Calculated properties

When monoclinic B$_{4}$H$_{2}$O$_{7}$ [P2$_{1}$, monoclinic] is calculated with GW (G0W0 from r2SCAN), the calculated band gap E$_{g}$ is 10.68 eV.